Calculations on AlPt4Ge3 (#6) with PET-OMAD-S (machine-learned potential) (remark: doubtful: the cell and its end members may not have kept one structure) yield a ΔE_mix vs. Pnma PtGe and Pnma PtAl of -10.57 meV/atom.